Computed values

formula	space group	expt.	functional	result
Chevrel-phase PuMo6Se8	R-3	-	DFT-r2SCAN	density ρ 7.71 g/cm³; ΔE vs. competing phases -14 meV/atom; E$_{coh}$ per atom 4.64 eV atom⁻¹; N(E$_F$) 0.49 per eV per atom
LiMg$_2$Al$_2$NbSi$_2$O$_{12}$	P2$_1$, No. 4	-	DFT-r2SCAN	density ρ 3.38 g/cm³; ΔE vs. competing phases 50 meV/atom; E$_{coh}$ per atom 6.13 eV atom⁻¹
Cu$_3$Ti$_3$O$_8$	R-3m, No. 166	-	DFT-r2SCAN	density ρ 4.48 g/cm³; ΔE vs. competing phases 152 meV/atom; E$_{coh}$ per atom 5.67 eV atom⁻¹; N(E$_F$) 0.18 per eV per atom
Ni$_2$Cu	Pmmn, No. 59	-	DFT-r2SCAN	density ρ 9.27 g/cm³; ΔE vs. competing phases 32 meV/atom; E$_{coh}$ per atom 4.37 eV atom⁻¹; N(E$_F$) 0.75 per eV per atom
U5Ge3	I4/mcm	-	DFT-r2SCAN	density ρ 12.22 g/cm³; ΔE vs. competing phases 68 meV/atom; E$_{coh}$ per atom 5.14 eV atom⁻¹; N(E$_F$) 1.23 per eV per atom
Ga$_2$S$_3$ (gallium(III) sulfide)	Imm2, No. 44	Ga2S3 (Cc): density 3.6 g/cm³	DFT-r2SCAN	density ρ 3.56 g/cm³; ΔE vs. competing phases -29 meV/atom
LaAlB$_4$	Pbam, No. 55	-	DFT-r2SCAN	density ρ 5.10 g/cm³; ΔE vs. competing phases 204 meV/atom; E$_{coh}$ per atom 5.77 eV atom⁻¹; N(E$_F$) 0.14 per eV per atom
KLuO2	P63/mmc	-	r2SCAN+rVV10	density ρ 6.77 g/cm³; ΔE vs. competing phases -174 meV/atom; E$_{coh}$ per atom 5.85 eV atom⁻¹
NiTi$_{11}$O$_{24}$	Pmmm, No. 47	-	r2SCAN+U	density ρ 4.34 g/cm³; ΔE vs. competing phases 44 meV/atom
MnO$_2$ (manganese dioxide)	Pbca, No. 61	MnO2 (phase not stated): density 5.03 g/cm³ (298 K), cohesive energy 1299.1 kJ/mol (enthalpy of atomisation at 298 K)	DFT-r2SCAN	density ρ 5.04 g/cm³; ΔE vs. competing phases 41 meV/atom; E$_{coh}$ per atom 4.94 eV atom⁻¹
Ni$_2$ScTe$_4$	P-3m1, No. 164	-	r2SCAN+rVV10	density ρ 7.26 g/cm³; ΔE vs. competing phases 138 meV/atom; E$_{coh}$ per atom 3.93 eV atom⁻¹; N(E$_F$) 0.47 per eV per atom
MgSiO$_3$ (magnesium metasilicate)	Pbcn, No. 60	density 3.1 g/cm³ (protoenstatite, theoretical density)	DFT-r2SCAN	density ρ 3.10 g/cm³; ΔE vs. competing phases 6 meV/atom; E$_{coh}$ per atom 6.04 eV atom⁻¹